Computed values

| compound | space group | system | functional | result |
|---|---|---|---|---|
| In2CuAu3Sn3 | P3m1 | - | PET-OMat-S (machine-learned potential) | enthalpy of formation -0.14 eV/atom |
| SnReS4 | C2/m | P = 4 GPa | HISS | calculated band gap Eg 0.00 eV |
| Cs2KGaF6 | Fm-3m | uniaxial [001] strain of +1% | DFT (r2SCAN) | V/N 18.2 Å³/atom |
| La2PdCu | P4/mmm | - | PET-OMAD-S (machine-learned potential) | wavenumber of the lowest-lying optical phonon at the Brillouin zone centre (negative if imaginary) 45.91 cm-1 |
| Zn2Cd2S2SeTe | Fmm2 | - | Stillinger-Weber (force field) | V/N 25.1 Å³/atom |
| HfPdPtAl | F-43m | - | DFT (r2SCAN) | density of states N(E) averaged over approximately EF ± 0.2 eV 0.500 states/eV per atom; ⟨vF⟩ 5.384 10⁵ m/s |
| CeLi2In | P4/mmm | P4/mmm order with 33% unlike pairs | DFT-PBEsol | E − E(Fm-3m ordering) 131.8 meV atom⁻¹; density of states N(E) averaged over approximately EF ± 0.4 eV 1.750 states/eV per atom |
| ordered CdS0.75Se0.25 | Pm | - | hybrid DFT (HSE06) | calculated smallest valence-to-conduction band gap at the same k-point 1.918 eV; harmonic mean of the directional hole effective masses 0.421 mₑ |